Within HISS, tetragonal Hf2Cu2GaSiAs2 (P-4m2) is found to have a computed bandgap energy of 0.00 eV.

Within DFT (LDA), tetragonal Fe6GaTl (P4/mmm) (+0.75% (001) biaxial strain) is found to have a computed bandgap energy of 0.00 eV.